DFT results

formula  space group  system  functional  remark  result
MgAl2Te4  R3m, #160  -  vdW-DF3-opt2  -  calculated bandgap energy 0.33 eV
NiGeTe  Pca2_1, #29  pH: 0  RPBE  -  H adsorption potential (RPBE) -0.50 V; RPBE electrosorption valence of hydrogen 1
Chevrel-phase YMo6S8  -  -  DFT (r2SCAN)  -  net spin moment 0.00 μ_B/atom
Li2Ba2LaP2  R-3m  -  DFT (r2SCAN)  -  site magnetic moment (max.) 0.13 μ_B; μ_0M 0.07 T; magnitude of the spin polarisation of the Fermi-level density of states 19 %
LaNiGa  Pnma, #62  (101) facet  RPBE  on (101), nearest to Ni  dissociative adsorption barrier of gas-phase N2 (RPBE) 0.41 eV; activation barrier E_a for N2(ads) dissociation calculated with the RPBE functional 0.83 eV; DFT-RPBE transition state energy for dissociative chemisorption of N2 0.41 eV; final-state energy E_FS for N2 dissociation (adjacent fragments, RPBE) -1.14 eV
HfZrBi  P4/nmm, #129  -  r2SCAN+rVV10  -  V/N 24.4 Å^3/atom
tetragonal ZrOS  -  (001) facet  DFT (r2SCAN)  -  surface energy γ 0.47 J m⁻²
SrAg2S2  I4_1/amd, #141  -  hybrid DFT (HSE06)  -  calculated E_g (direct) 2.96 eV
4H-SiC sample with 10^18 gallium impurity atoms per cubic centimeter, grown at an anion share of 1 and a temperature of 1400 °C  -  -  VASP (PBEsol)  -  log₁₀(p/cm⁻³) 17.45; dopant supersaturation -0.258 eV
LiY2Ru  Amm2, #38  (100) facet  r2SCAN+rVV10  -  surface energy γ 0.75 J m⁻²
GaP, doped with 10^17.05 cm⁻³ Zn, grown at 800 °C with anion share 0.7  -  -  Ours   (r2SCAN)  in holes, at the solubility limit  log10 of the doping limit per cubic centimeter 19.85
Hf2Cd  I4/mmm  -  r2SCAN+rVV10  -  formation enthalpy -0.10 eV atom⁻¹
Th10Sn7  P-31m, #162  (10-10) facet  DFT (PBE)  -  surface energy γ 1.10 J m⁻²
Mo2O4(P2O7)  P2_1/m, #11  (001) facet  r2SCAN+rVV10  -  semilocal IP 8.88 eV; electron affinity (semilocal DFT) 6.37 eV
Sn in Cu at 390 °C and −0.8 GPa  -  -  DFT (PBEsol)  positive pressure is hydrostatic tension  vacancy–solute binding energy 0.372 eV; solute relaxation volume 10.0 Å³; attempt frequency 3.15 THz
InP: the InP(110) surface with 2 O and 4 H added, and 1 P removed, structure 5af27c  -  -  Ours   (PBEsol)  -  energy difference ΔE with respect to the starting configuration 0.32 eV